- Nb3Ga/CdS (0001) Schottky junction: r2SCAN with HSE06 band edges (remark: this method failed its lab check) electron barrier 0.17 eV, hole barrier 2.00 eV
- Lu/BP (001) Schottky junction: r2SCAN with HSE06 band edges (remark: this method failed a lab check: a barrier's change between two contacts on one III–V crystal; this method failed a lab check: a barrier's change between two nitrides or other such compounds on Si or Ge) electron barrier 0.65 eV, hole barrier 1.30 eV